Nb2SeS2 (C2221), no spin / r²SCAN+rVV10 / volumetric mass density: 5.81 g/cc / cohesive energy: 5.68 eV atom⁻¹ / DOS at EF: 0.748 per eV per atom
HfCuO3 (P-1) / r²SCAN / volumetric mass density: 8.73 g/cc / energy relative to the most stable decomposition products: 80 meV/atom / cohesive energy: 6.27 eV atom⁻¹